- SiO₂ (amorphous) with 2.1 × 10¹⁴ OSiMe3/cm² and 2.1 × 10¹⁴ OH/cm², etch step (*O)3Si(OH) + HF(g) + H2O(g) → (*O)3SiF + H2O(g) + H2O(g) (HF replacing OH, with H2O as the proton's relay), scission of the 1.62 Å bond at the Si with starting Si-O bonds of 1.60, 1.61, 1.62 and 1.65 Å, in-plane cell area 1.45 nm²: r2SCAN+rVV10 (remark: one patch of a glass that a learned potential made; one site of one small amorphous model) computed electronic gap of the starting thin slab model, counting surface states 5.60 eV, computed band gap Eg of the thin slab after reaction (surface states included, any gas-phase product removed) 5.54 eV
- (2×1)-reconstructed Si(100) surface with each dimer atom capped by a single H, etch step F2(g) → F (on a further Si and a further Si) + F (on the site's neighbour Si), with the surface's Si-Si parted (the first reaction of F2 near the Si-Si back bond of (*Si)2(*SiH)SiH; biaxially strained by -2%), simulation box with 1.14 nm² in-plane area: HSE06-D3(BJ)//r2SCAN+rVV10 (remark: its k-points omit Γ, so the gap may be too wide) computed electronic gap of the starting thin slab model, counting surface states 2.11 eV, vacuum-referenced highest occupied eigenvalue of the slab prior to the step -5.29 eV, position of the slab's lowest empty level prior to reaction, with the vacuum level set to zero -3.18 eV, computed Eg of the thin slab with adsorbed products, surface states included 1.64 eV
- Ge(111), with one H on each top Ge atom, etch step (*Ge)2Ge(OH)2 + H2O(g) + NH3(g) → (*Ge)Ge(OH)3 + *GeH + NH3(g) (H2O breaking the Ge-Ge back bond, with NH3 as the proton's relay; once the site has reacted with 1 H2O), 1.25 nm² cell: HSE06-D3(BJ)//r2SCAN+rVV10 (remark: its k-points omit Γ, so the gap may be too wide) computed electronic gap of the starting thin slab model, counting surface states 1.88 eV, vacuum-referenced highest occupied eigenvalue of the slab prior to the step -5.02 eV, position of the slab's lowest empty level prior to reaction, with the vacuum level set to zero -3.14 eV, computed band gap Eg of the thin slab after reaction (surface states included, any gas-phase product removed) 1.89 eV, E_HOMO − E_vac of the slab (after the step, any gaseous product desorbed) -4.93 eV, lowest unoccupied energy level of the slab relative to vacuum after the reaction step and removal of any gaseous product -3.04 eV
- Si-H/NH-terminated β-Si₃N₄(0001) at 6.0 and 6.0 nm⁻² respectively, etch step (*N)2(*NH)SiH + HF(g) + HF(g) → (*N)2SiHF···*NH2 + HF(g) (HF adding across the Si-N back bond (to *NH), with a second HF as the proton's relay), simulation box with 1.50 nm² in-plane area: HSE06-D3(BJ)//r2SCAN+rVV10 computed electronic gap of the starting thin slab model, counting surface states 4.92 eV, vacuum-referenced highest occupied eigenvalue of the slab prior to the step -5.74 eV, position of the slab's lowest empty level prior to reaction, with the vacuum level set to zero -0.82 eV, computed electronic gap of the thin slab model at the TS geometry, counting surface states 4.98 eV, computed band gap Eg of the thin slab after reaction (surface states included, any gas-phase product removed) 4.98 eV, E_HOMO − E_vac of the slab (after the step, any gaseous product desorbed) -6.05 eV